Calculations on the gas-phase protolysis Si(CH3)3(N(CH3)2) + HCl → SiCl(CH3)3 + HN(CH3)2 with transition-state theory with Eckart tunneling on CCSD(T)//ωB97X-D3(BJ) (remark: the same calculation in ωB97M-V missed its lab check on rates; overstated, as the saddle lies below the reactants) yield a log10 of the high-pressure-limit rate constant (cm³ molecule⁻¹ s⁻¹) at 100 °C of -16.8, a log10 of the high-pressure-limit rate constant (cm³ molecule⁻¹ s⁻¹) at 200 °C of -16.3, a log10 of the high-pressure-limit rate constant (cm³ molecule⁻¹ s⁻¹) at 300 °C of -15.9 and a log10 of the high-pressure-limit rate constant (cm³ molecule⁻¹ s⁻¹) at 400 °C of -15.6.

With r²SCAN with HSE06 band edges, we obtain for a substitutional Li impurity (Li(Si)) in diamond cubic silicon (growth conditions chosen to minimise the dopant's formation energy, chemical potentials of -0.42 eV (Li) and 0 eV (Si) referenced to the elements) (remark: an unsure finite-size correction; not checked against measurements) a defect formation energy of the -3 charge state for EF at the valence band edge of 7.07 eV.

With B3LYP-D4/C-PCM with no outer waters, we obtain for [Ta(C7H5O2)(OH)4(H2O)]⁰(aq) (distorted octahedral, singlet, ligand bound by 1 carboxyl O; ligand, in any protonation state: benzoate) a highest vibrational wavenumber in the harmonic approximation of 3830 1/cm.

Calculations on polar orthorhombic (Pca21) ZrO2 with Ta on 3.12% of the cation sites and N on 1.56% of the anion sites (stress-free, one quasi-random Zr31TaO63N cell) with r²SCAN+rVV10 (remark: not checked against measurements) yield a unit-cell parameter a of 5.268 Å, a b-axis length of 5.055 Å and a c lattice parameter of 5.081 Å.

With optB88-vdW//r²SCAN+rVV10, we obtain for the reaction [C6H5N]H* + CoCp2 → [C6H5N]Co(C5H5)* + CpH (CoCp2 = bis(cyclopentadienyl)cobalt) at a full inhibitor layer of aniline (bound by aniline → C6H6N* + ½ H2; 2.0 per nm²) on pristine Co(0001) (1.47 nm² supercell) (remark: not checked against measurements) an E(separated products) − E(separated reactants) of -0.14 eV.

With RPBE on r²SCAN+rVV10 geometries, we obtain for Pb single atom + V_Se(top) in free-standing 1H-MoSe2 monolayer (remark: not checked against measurements) a crossing barrier from the upper face to the lower face, with the landed adatom as initial state of 6.39 eV and a through-sheet diffusion barrier from below, starting at the landing site of 4.59 eV.

Calculations on a Hf atom (in Cl3Hf; bonded to 3 Cl, and to 3 O of the surface) of the adsorbed product of the step HfCl4 → HfCl3* + Cl* on bare anatase TiO2(101) (coverage 0.86 per nm²) with PBEsol ΔSCF on r²SCAN+rVV10 geometries (remark: not checked against measurements; the product may have lower forms; less sure for a transition metal in a compound) yield a Hf 4f7/2 BE shift from Hf with 4 bonded Cl neighbors in HfCl4 vapor of -1.82 eV.

Calculations on an (110)-oriented 180° domain boundary in polar orthorhombic HfO2, space group Pca2_1 (with the tetragonal pattern kept and the polar layers shifted by half a cell) with r²SCAN+rVV10 (remark: not checked against measurements) yield a DW energy of 454.2 mJ/m², a barrier for rigid one-step wall motion, O staying in its cation tetrahedron of 37.5 mJ/m², a zero-barrier field for whole-wall motion (T = 0 K, oxygen remaining in its tetrahedral cation cage) of 2.4 MV/cm, a polarisation jump ΔP across the wall, oxygen not leaving its cation tetrahedron of 108.0 μC/cm2 and an excess thickness due to the domain wall of 10 pm.

With rev-vdW-DF2, we obtain for the elementary step MoCl3* → MoCl2* + Cl* on β-Mo2N(001) (Mo/N termination) (remark: this method puts whole depositions too far uphill) a ΔEr (each adsorbed species calculated separately) of -0.37 eV.

Calculations on Hf interstitial defect in the vicinity of the monoclinic HfO2(001)/a-SiO2 interface (depth of 1.1 Å in amorphous SiO2 from interface 2, 5 O neighbor(s) in charge state +4, 6 O neighbor(s) in charge state -2) with HISS (remark: one site in one model; includes a wider rearrangement of the stack; the defect moves or rebonds away from this site; not converged with the cell's size; the same calculation in HSE06 missed its lab check) yield a defect level (+4/+2) measured from the valence band edge of monoclinic HfO2 of 3.79 eV.

With harmonic transition-state theory on rev-vdW-DF2, we obtain for the reaction N2H4* → 2 NH2* on Rh(111) precovered with 4.0 NH per nm² (1.01 nm² cell) (remark: this method missed its lab check on clean surfaces' barriers; any barrier to entering the layer is left out) a log10 γ (reaction probability per gas-phase collision with the surface, no blocking by the layer, 300 °C) of 0.0.

With GGA-PBEsol, we obtain for wz-AlN:Zn,Ti with 8.33% Zn and 8.33% Ti as percentages of all cation sites ((0001) film, εxx = εyy = +2%, single SQS cell (Al40Zn4Ti4N48)) (remark: not checked against measurements) a unit-cell parameter a of 3.207 Å and a c lattice parameter of 4.912 Å.

With PBE0-D3(BJ)/SMD//B3LYP-D4 with 12 explicit outer waters, we obtain for the aqueous equilibrium [Fe(C2H9N2)(OH)(H2O)4]³⁺ ⇌ [Fe(C2H8N2)(OH)(H2O)3]²⁺ + H2O + H⁺ (ligand, in any protonation state: ethylenediamine) (remark: the same calculation in ωB97M-V/SMD missed its lab check; the method's mean absolute error on like measurements is 2.2 log units) a −log Ka at 25 °C of 1.1.

Calculations on the isolated neutral Sc–Ni diatomic system (most stable electronic state found, E = 0 for the dissociated atoms) with scalar-relativistic LDA (remark: not checked against measurements) yield an interatomic potential at 1.1 Å of 31.76 eV, an interatomic potential at 1.2 Å of 16.45 eV, an interatomic potential at 1.3 Å of 7.280 eV, an interatomic potential at 1.4 Å of 1.818 eV, an interatomic potential at 1.5 Å of -1.320 eV and an interatomic potential at 1.6 Å of -3.091 eV.

Calculations on gaseous RuMeF3 (name: trifluoro(methyl)ruthenium) with ωB97M-V//ωB97X-D3(BJ) (remark: a ground state's spin is unsure) yield a Ru 4d component of the MO emptied upon vertical ionization of 79 %, a F 2p component of the MO emptied upon vertical ionization of 15 % and a √⟨r²⟩ of the orbital emptied upon vertical ionization of 1.2 Å.

Calculations on polar orthorhombic (Pca21) ZrO2 with Ce on 6.25% of the cation sites ((001) film at +1% biaxial strain, one quasi-random Zr30Ce2O64 cell, single domain, axis 1 the long one and 3 along the polarization as counted from fluorite) with r²SCAN (remark: not checked against measurements) yield an e33 of -1.90 C/m2, an e31 of -2.59 C/m2, an e32 of -2.05 C/m2, an e15 of -0.42 C/m2 and an e24 of 0.65 C/m2.